First-principles data

Calculations on a Pt substitutional on Ga in zinc-blende GaP (charge -2, spin 1/2, about Cs symmetry, nucleus: P with 1 Pt at 2.32 Å and 3 Ga at 2.33 to 2.34 Å, 2.32 Å from the atom with the most spin) with r2SCAN on HSE06 geometries (remark: the isotropic part lacks core polarization) yield an isotropic hfcc a(³¹P) of 431 MHz and a dipolar ³¹P hyperfine coupling T (A∥ = A$_{iso}$ + 2T) of 55.4 MHz.